Simulation summary

tetragonal AgCdCuSiTe$_4$ (space group I$\bar{4}$), +1% biaxial strain in the (110) plane by r2SCAN (remark: without LO-TO splitting) -> highest optical phonon frequency at Γ 341 cm^-1
Pb3SSe2 (space group C2/c) by PBEsol (remark: without LO-TO splitting) -> highest optical phonon frequency at Γ 184 cm^-1
ReAlGe (space group P4/nmm) by r2SCAN (remark: without LO-TO splitting) -> highest optical phonon frequency at Γ 423 cm^-1
trigonal FeNb$_2$ (space group P$\bar{3}$m1) by r2SCAN (remark: doubtful: a missing or small moment may come from starting with too little spin, or none; without LO-TO splitting) -> highest optical phonon frequency at Γ 258 cm^-1